## ZnC2 (space group P-3m1)
r2SCAN+rVV10 results
E_form: 0.1 eV atom⁻¹

## RaBaCu4As4 (space group Cmmm)
PBEsol results
E_form: -0.5 eV atom⁻¹

## RbIBr2 (space group P21/m)
r2SCAN+rVV10 results
E_form: -1.1 eV atom⁻¹

## rhombohedral AgBiTe₃ (space group R3m, No. 160)
PBEsol results
E_form: 0.0 eV atom⁻¹

## rhombohedral Cs₃(PF₆)₂Br (space group R-3c, No. 167)
r2SCAN+rVV10 results
E_form: -2.9 eV atom⁻¹

## cubic LiCaRhH₆ (space group F-43m, No. 216)
r2SCAN results
E_form: -0.6 eV atom⁻¹

## monoclinic KVWO₆ (space group Cm, No. 8)
r2SCAN+rVV10 results
E_form: -2.4 eV atom⁻¹

## orthorhombic Th₂CoOsSi₂ (space group Imm2, No. 44)
r2SCAN results
E_form: -0.6 eV atom⁻¹

## cubic CaTiF₆ (calcium hexafluorotitanate) (space group Fm-3m, No. 225)
r2SCAN results
E_form: -3.9 eV atom⁻¹

## Lu7Y2Pd6Cu (space group P4mm)
r2SCAN results
E_form: -0.7 eV atom⁻¹

## trigonal SrHf₂N₃ (space group P-3m1, No. 164)
r2SCAN results
E_form: -1.7 eV atom⁻¹

## Cs2LiVO4 (space group Pmn21)
r2SCAN+rVV10 results
E_form: -2.5 eV atom⁻¹

## SrZn(SeCN)4 (space group I-4c2)
r2SCAN results
E_form: -0.1 eV atom⁻¹

## monoclinic Tl₂CuNbSe₄ (space group C2, No. 5)
HSE06 results
E_form: -0.7 eV atom⁻¹

## rhombohedral Bi₂TeI (space group R-3m, No. 166)
r2SCAN+rVV10 results
E_form: -0.3 eV atom⁻¹

## rhombohedral AgTe₃ (space group R-3m, No. 166)
optB86b-vdW results
E_form: 0.0 eV atom⁻¹